First-principles data

When a free-standing (101) slab of tetragonal (P42/nmc) Hf0.5Zr0.5O2 with 6 cation layers (hkl referred to a 3.6×3.6×5.2 Å cell, Hf/Zr alternating planes, clean surfaces, 1 Be substituting Hf and 1 O vacancy per 45 Å², dopants in the topmost cation layer) is calculated with LDA on r²SCAN+rVV10 geometries (remark: not checked against measurements; the doped film is only metastable), the doping energy per Be atom, wurtzite BeO source and m-HfO2 sink is 1.108 eV per Be and the change in vacuum-level offset upon doping (face nearer the dopants minus far face) is -0.10 eV.